Computed values

* reduced-density amorphous InGaZnO<sub>4</sub> (ρ = 4.75 g cm⁻³), Ga atom (bonded to 4 O; 2.12 Å from the defect) at an O vacancy (charge +2; the missing O was bonded to 2 In, 1 Ga and 1 Zn; nearest metals Ga at 2.1 Å, In at 2.2 Å, In at 2.7 Å, Zn at 2.9 Å and Ga at 3.1 Å): r2SCAN (remark: such values missed their lab check; a learned potential made the glass; includes a lasting rearrangement of the glass) ⁷¹Ga quadrupole coupling constant (C_Q) 17.7 MHz, electric field gradient asymmetry parameter 0.35
* amorphous In-Ga-Zn-O (In:Ga:Zn = 3:1:1), Ga atom (bonded to 4 O; 3.83 Å from the defect) at an O vacancy (charge +2; the missing O was bonded to 3 In; nearest metals In at 2.6 Å, In at 2.6 Å, In at 2.7 Å, In at 3.1 Å and In at 3.5 Å): LAK on r2SCAN geometries (remark: such values missed their lab check; a learned potential made the glass; the sign means little, as η is near 1) ⁷¹Ga quadrupole coupling constant (C_Q) -15.6 MHz
* amorphous In-Ga-Zn-O (In:Ga:Zn = 1:3:6), Ga atom (bonded to 5 O at 1.83 to 2.05 Å), defect-free, quenched sample 4: HSE06 on r2SCAN geometries (remark: such values missed their lab check; a learned potential made the glass; the sign means little, as η is near 1) ⁷¹Ga quadrupole coupling constant (C_Q) 17.1 MHz
* amorphous In-Ga-Zn oxide (In:Ga:Zn = 1:1:2), Ga atom (bonded to 4 O at 1.81 to 1.85 Å), defect-free, quenched sample 4: HSE06 on r2SCAN geometries (remark: such values missed their lab check; a learned potential made the glass) ⁷¹Ga quadrupole coupling constant (C_Q) -14.4 MHz